Calculated properties

Ge-substituted anatase TiO2 (7 Ge on Ti sites per 8 formula units), P-42m, one SQS, σ_ij = 0 by r2SCAN+rVV10 (remark: not checked against measurements) => shortest lattice parameter 3.708 Å, median of the lattice constants a, b and c 3.708 Å, largest of the lattice constants a, b and c 9.132 Å, volume per f.u. 31.39 Å^3, maximum displacement d_max from ideal sites 0.06 Å
amorphous InGaZnO4 of low density (5.53 g/cm³), In atom (bonded to 5 O; 3.27 Å from the defect) at an O vacancy (charge +2; the missing O was bonded to 2 In and 1 Ga; nearest metals In at 2.4 Å, In at 2.5 Å, Ga at 2.9 Å, Ga at 3.0 Å and Zn at 3.1 Å) by HSE06 on r2SCAN geometries (remark: such values missed their lab check, which had only other elements; a learned potential made the glass) => nuclear quadrupole interaction constant C_Q(¹¹⁵In) -80 MHz